Simulation summary

R3m-structured InGaZnO4 with 7.7×10²⁰ Hf atoms per cubic centimeter in place of 6.25% of its In atoms (crystal with Ga and Zn in separate layers, periodic array of neutral dopants, at the undoped r2SCAN lattice, a competing form, site symmetry 3m) was studied in r²SCAN (remark: not checked against measurements), where its energy above the ground-state defect configuration with 3m site symmetry equals 0.00 eV, its average Hf nearest-neighbor distance equals 2.103 angstrom, its shortest bond length around Hf equals 2.098 angstrom, its longest Hf nearest-neighbor bond length equals 2.107 angstrom and its shift of Hf away from its nominal lattice site equals 0.04 angstrom.